Computed values

potassium lithium uranium oxide K₂Li₄UO₆ in P-3m1, #164 / GAM (remark: doubtful) / hole effective mass (harmonic mean over directions): 3.967 m0
Na2SrSe2 in P-3m1 / WC / hole effective mass (harmonic mean over directions): 1.315 m0
sodium calcium lutetium hydride NaCaLuH₆ in P-6, #174, +1.6% (11-20) biaxial strain / BEEF-vdW (remark: doubtful) / hole effective mass (harmonic mean over directions): 1.421 m0
potassium tetratitanate (K₂Ti₄O₉) in C2/m, #12, -2.4% axial strain in the [010] direction / r2SCAN meta-GGA (remark: doubtful) / hole effective mass (harmonic mean over directions): 5.909 m0
C₅H₃I₂N in Fmm2, #42, 1 GPa / PBEsol+D3(BJ) / hole effective mass (harmonic mean over directions): 0.749 m0
ClLuO₄Sb₂ in P4/mmm, #123 / r2SCAN+SOC / hole effective mass (harmonic mean over directions): 0.744 m0
tantalum niobium oxide Ta₃NbO₁₀ in Cm, #8, 4 GPa / vdW-DF (remark: doubtful) / hole effective mass (harmonic mean over directions): 2.127 m0
BeAg2SiS4 in P1 / r2SCAN meta-GGA (remark: doubtful) / hole effective mass (harmonic mean over directions): 1.454 m0
cubic calcium metasilicate perovskite in Pm-3m, #221, -2.25% (001) biaxial strain, out-of-plane dimension fixed / WC / hole effective mass (harmonic mean over directions): 0.850 m0 / energy relative to the unstrained structure: 16.32 meV per atom / avg. in-plane stress (+ = tension): -13.41 GPa
C₁₈H₁₆S₂ in P2₁/c, #14, 3 GPa / optB88-vdW (remark: doubtful) / hole effective mass (harmonic mean over directions): 2.892 m0
C₁₆F₈I₂ in P2₁/c, #14, 6 GPa / HSE06+D3(BJ) (remark: doubtful) / hole effective mass (harmonic mean over directions): 1.661 m0
HgMg₄Se₂Te₃ in R3m, #160 / DFT (PBEsol) / hole effective mass (harmonic mean over directions): 0.229 m0
Br₄C₄S₃ in P-1, #2, +1.5% (010) biaxial strain, out-of-plane dimension fixed / rVV10 / hole effective mass (harmonic mean over directions): 2.643 m0 / energy relative to the unstrained structure: 0.999 meV per atom / avg. in-plane stress (+ = tension): 0.452 GPa
AsLi₂S₄Tl in I-42m, #121, +0.5% (100) biaxial strain / DFT (PBEsol) (remark: doubtful) / hole effective mass (harmonic mean over directions): 0.697 m0
GeHfO₈Si₂ in P3, #143, -1.6% (0001) biaxial strain / DFT (PBEsol) / hole effective mass (harmonic mean over directions): 2.396 m0 / energy relative to the unstrained structure: 1.743 meV per atom / avg. in-plane stress (+ = tension): -0.674 GPa
Al₄CCl₆O in R3m, #160 / rVV10 (remark: doubtful) / hole effective mass (harmonic mean over directions): 1.581 m0
lead cadmium telluride Pb₃CdTe₄ in R-3m, #166, +1.2% (0001) biaxial strain / DFT (PBEsol) / hole effective mass (harmonic mean over directions): 0.223 m0 / energy relative to the unstrained structure: 1.715 meV per atom / avg. in-plane stress (+ = tension): 0.716 GPa
barium metasilicate (BaSiO₃) in Pm-3m, #221, same cell size and shape as SrSiO₃ / DFT-LDA / hole effective mass (harmonic mean over directions): 0.662 m0
Li₂O₆SiW in R-3, #148, R-3 chemical order, 100% hetero-pairs / revTPSS / hole effective mass (harmonic mean over directions): 2.541 m0
MgCd3Te4 in P-4m2 / r2SCAN meta-GGA / hole effective mass (harmonic mean over directions): 0.276 m0 / Hill shear modulus: 13.98 GPa / Hill Young's modulus EH: 37.56 GPa / elastic stiffness constant C11: 62.68 GPa / elastic stiffness constant C12: 23.26 GPa
C₄H₆S₂ in Fdd2, #43 / PBEsol+D3(BJ) (remark: doubtful: it relaxed to a cell whose proportions differ from the given one's by over 8%) / hole effective mass (harmonic mean over directions): 3.585 m0
AgAlGeO₄ in I-4, #82, +2.4% (001) biaxial strain, out-of-plane dimension fixed / DFT (PBEsol) / hole effective mass (harmonic mean over directions): 3.515 m0 / energy relative to the unstrained structure: 7.271 meV per atom / avg. in-plane stress (+ = tension): 3.536 GPa
Sc4SSeTe4 in Cm / r2SCAN+D3(BJ) / hole effective mass (harmonic mean over directions): 0.311 m0
C₂H₆Hg in P2₁/c, #14 / GLLB-SC (remark: doubtful) / hole effective mass (harmonic mean over directions): 2.890 m0
87R-silicon carbide in R3m, #160, +2.4% (0001) biaxial strain, out-of-plane dimension fixed / HSE06 hybrid DFT (remark: doubtful: the result may have an error that comes from the set-up or the analysis) / hole effective mass (harmonic mean over directions): 0.558 m0; vs experimental value: unstrained SiC (6H, P63mc): hole mass = 1 m_e (single overall value)
MgC2 in P42/mnm, +1.5% biaxial strain in the (110) plane, other dimensions held / HSE06 hybrid DFT (remark: doubtful) / hole effective mass (harmonic mean over directions): 1.335 m0
cesium lanthanum tin oxide CsLaSn₂O₆ in P4/mmm, #123 / r2SCAN meta-GGA (remark: doubtful) / hole effective mass (harmonic mean over directions): 2.158 m0
titanium ruthenium oxide TiRuO₃ in R3c, #161 / r2SCAN meta-GGA / hole effective mass (harmonic mean over directions): 1.104 m0
Ga6PAs5 in C2, +3% uniaxial strain along [100], other dimensions held / MVS / hole effective mass (harmonic mean over directions): 0.215 m0
gallium(II) sulfide (GaS) in Cmcm, #63 / AK13 / hole effective mass (harmonic mean over directions): 0.706 m0
As5P, sheet, +1.5% biaxial strain in its plane / DFT (PBEsol) (remark: doubtful: the k-points may have missed a band edge, or a crossing of bands) / hole effective mass (harmonic mean over directions): 0.196 m0
Sr3Sc2O6 in I4/mmm, +2.25% shear strain between [100] and [001] / optB88-vdW / hole effective mass (harmonic mean over directions): 1.290 m0 / energy relative to the unstrained structure: 1.162 meV per atom / τ_shear: 1.100 GPa